When a Na substitutional on Al in CaTi2O4-type Al₂MgO₄ (8.33% Na) is calculated with r2SCAN+D3(BJ)-ATM, the net μ_spin per cell is 2 μB and the maximum site-projected spin moment is 0.524 μB. We ran DFT-r2SCAN on neutral C in an interstitial position in cubic Rh₇Mo [Fm-3m] (32-atom cell) and found that its mean density of states in a window of roughly ±0.4 eV centred on E_F is 1.098 states/eV per atom.